- Si3N4 (P63/m), Sn migration by the interstitial mechanism, β-phase, charge +2: DFT (r2SCAN) Em along [0 0 1] 0.08 eV